First-principles data

| Crystal | Symmetry | System | Theory | Result |
|---|---|---|---|---|
| Ag6Cu | R-3 | (11-20) surface, 3.7 Å film | r²SCAN | mean nearest-neighbour (NN) spacing 2.727 Å; slab thickness d between the centres of the outermost atoms 2.946 Å; shortest nearest-neighbor distance 2.718 Å |
| LaPdAs (11-20) surface | P6<sub>3</sub>/mmc | 6.5 Å slab | r²SCAN | mean nearest-neighbour (NN) spacing 2.689 Å; slab thickness d between the centres of the outermost atoms 4.667 Å; shortest nearest-neighbor distance 2.485 Å |
| Cu<sub>5</sub>Zn<sub>6</sub> (001) surface | Immm | 11.3 Å slab | r²SCAN | mean nearest-neighbour (NN) spacing 2.461 Å; slab thickness d between the centres of the outermost atoms 10.11 Å; shortest nearest-neighbor distance 2.444 Å |
| CaMg<sub>6</sub>Y<sub>2</sub> (11-20) surface | P6/mmm | 13.5 Å slab | r²SCAN | mean nearest-neighbour (NN) spacing 3.133 Å; slab thickness d between the centres of the outermost atoms 12.10 Å; shortest nearest-neighbor distance 2.952 Å |
| TaRh<sub>3</sub> (0001) surface | P6<sub>3</sub>/mmc | 19.9 Å slab | r²SCAN | mean nearest-neighbour (NN) spacing 2.663 Å; slab thickness d between the centres of the outermost atoms 17.73 Å; shortest nearest-neighbor distance 2.601 Å |
| HfZrAsP (11-20) surface | R3m | 3.7 Å slab | r²SCAN | mean nearest-neighbour (NN) spacing 2.499 Å; slab thickness d between the centres of the outermost atoms 2.620 Å; shortest nearest-neighbor distance 2.452 Å |
| CaZn<sub>2</sub>GaSi | - | (100) film, ≈8-Å-thick layer with the outermost Ca substituted by Sr, indices in the ordered crystal's lattice basis | GGA-PBEsol | mean nearest-neighbour (NN) spacing 2.646 Å; thickness t measured between outermost atomic centres 6.557 Å; substituent–host nearest-neighbor distance in the film 3.265 Å |
| RhAs | Pnma | (100) surface, 14.1 Å film | r²SCAN | mean nearest-neighbour (NN) spacing 2.421 Å; slab thickness d between the centres of the outermost atoms 13.51 Å; shortest nearest-neighbor distance 2.376 Å |
| MnCo<sub>3</sub> (100) surface | I4/mmm | 3.5 Å slab | GGA-PBEsol | mean nearest-neighbour (NN) spacing 2.372 Å; slab thickness d between the centres of the outermost atoms 3.077 Å; shortest nearest-neighbor distance 2.320 Å |
| V<sub>3</sub>N<sub>2</sub> (0001) surface | R-3c | 4.7 Å slab | r²SCAN | mean nearest-neighbour (NN) spacing 1.866 Å; slab thickness d between the centres of the outermost atoms 4.097 Å; shortest nearest-neighbor distance 1.842 Å |
| Sr2Pb | Pnma | (001) surface, 10.1 Å film | GGA-PBEsol | mean nearest-neighbour (NN) spacing 3.335 Å; slab thickness d between the centres of the outermost atoms 8.401 Å; shortest nearest-neighbor distance 3.305 Å |
| SrPt<sub>2</sub>As<sub>2</sub> (010) surface | P2<sub>1</sub>/c | 8.9 Å slab | r²SCAN | mean nearest-neighbour (NN) spacing 2.613 Å; slab thickness d between the centres of the outermost atoms 7.114 Å; shortest nearest-neighbor distance 2.448 Å |